DFT results

a-InGaZnO4 model prepared by cooling at 3 K/ps, O atom (neighbours Ga at 1.83 Å (which has 4 O), Zn at 1.89 Å (4 O), Ga at 2.00 Å (4 O), In at 2.65 Å (6 O); 2.06 Å from the defect) at an O vacancy (charge +2; the missing O was bonded to 2 Ga and 1 Zn; nearest metals Ga at 1.9 Å, Zn at 1.9 Å, Ga at 2.0 Å, Zn at 3.2 Å and Zn at 3.3 Å), smeared by 1 eV, energy axis anchored to the peak position measured for ZnO by r²SCAN with a full core hole (remark: such values missed their lab check; a learned potential made the glass) -> leading-edge position of the O K-edge XAS at σ_abs = 0.25 Mb 532.54 eV, E_centroid (O K-edge XAS, 528–548 eV) 538.61 eV, location of the 1st of 2 maxima in the O K-edge absorption cross-section 534.6 eV, position of the 2nd of 2 oxygen K-edge absorption peaks 543.9 eV